{"compound": "clean InP(110) surface", "system": "neutral Al atom on In's site, 1.47 nm² cell", "method": "r2SCAN+rVV10", "remark": "this method missed its lab check", "segregation energy from the sixth atomic layer to the top atomic layer (negative if favourable) [eV]": 0.28, "segregation energy from the sixth atomic layer to the second atomic layer (negative if favourable) [eV]": -0.03, "segregation energy from the sixth atomic layer to the third atomic layer (negative if favourable) [eV]": 0.00, "segregation energy from the sixth atomic layer to the fourth atomic layer (negative if favourable) [eV]": -0.01}
{"compound": "clean GaAs(110)", "system": "neutral B atom on Ga's site, 1.35 nm² cell", "method": "rev-vdW-DF2//r2SCAN+rVV10", "remark": "r2SCAN+rVV10 missed its lab check", "segregation energy from the sixth atomic layer to the top atomic layer (negative if favourable) [eV]": 0.02, "segregation energy from the sixth atomic layer to the second atomic layer (negative if favourable) [eV]": -0.07, "segregation energy from the sixth atomic layer to the third atomic layer (negative if favourable) [eV]": -0.07, "segregation energy from the sixth atomic layer to the fourth atomic layer (negative if favourable) [eV]": -0.02}
{"compound": "clean InSb(110) surface", "system": "neutral P atom on Sb's site, 1.80 nm² cell", "method": "rev-vdW-DF2//r2SCAN+rVV10", "remark": "r2SCAN+rVV10 missed its lab check", "segregation energy from the sixth atomic layer to the top atomic layer (negative if favourable) [eV]": 0.25, "segregation energy from the sixth atomic layer to the second atomic layer (negative if favourable) [eV]": -0.02, "segregation energy from the sixth atomic layer to the third atomic layer (negative if favourable) [eV]": 0.07, "segregation energy from the sixth atomic layer to the fourth atomic layer (negative if favourable) [eV]": -0.01}